Computed values

| Crystal | Space group | Case | Theory | Remark | Result |
|---|---|---|---|---|---|
| BaCu2Si(010) surface | Pmmn | thickness t = 13.1 Å | HSEsol+SOC | - | E_vac − EF 2.92 eV |
| Sr8Ca(101) surface | I4/mmm | thickness t = 10.6 Å | PET-OMat-S (machine-learned potential) | - | surface energy σ 0.34 J/m^2 |
| Ga3PAsSb | Pm | Cd_Ga (site 6 of 6), substituted fraction x = 1/12 | HSE06 | doubtful: it includes the strain energy of another functional's geometry | energy of substitution 1.13 eV |
| Heusler ZrNi2In(110) surface | - | thickness t = 6.6 Å | vdW-DF-C09 | doubtful: it includes the strain energy of another functional's geometry | surface energy σ 2.05 J/m^2 |
| Zr2VSe6 | - | Sb substituting for Se in a sheet, 1 in 24 | PBEsol | - | density of electronic states g(E) within roughly 0.4 eV on either side of the Fermi level 0.469 states/eV per atom; spin polarization near EF 59.86 %; cell spin magnetic moment 6.982 μ_B; maximum local spin moment 1.509 μ_B |
| FeCo3 | P-3m1 | - | r2SCAN | - | density of electronic states g(E) within roughly 0.4 eV on either side of the Fermi level 0.882 states/eV per atom; spin polarization near EF -71.40 %; maximum local spin moment 2.591 μ_B |
| Hf2PtS3Se3 | - | 2D slab | HSE06 | - | computed max. energy gap near EF 1.713 eV; computed HOMO-LUMO gap 1.713 eV |
| Y6Al2C(111) surface | Fm-3m | thickness t = 16.6 Å | PBEsol | - | density of electronic states g(E) within roughly 0.2 eV on either side of the Fermi level 0.707 states/eV per atom |
| BaSrCrO4(110) surface | P2_1/m | thickness t = 8.0 Å | HSEsol | - | VBM depth below vacuum 3.95 eV |
| Co2Cu5(11-20) surface | R-3m | thickness t = 6.2 Å | PBEsol | - | density of electronic states g(E) within roughly 0.2 eV on either side of the Fermi level 0.600 states/eV per atom; spin polarization near EF -46.01 %; maximum local spin moment 1.841 μ_B |
| wolframite-type indium orthoniobate | - | - | PBEsol | - | shortest interatomic distance 1.875 Å |
| AuIn2Sn2Sb(11-20) surface | R-3m | thickness t = 10.8 Å | PBEsol | - | surface energy σ 0.38 J/m^2 |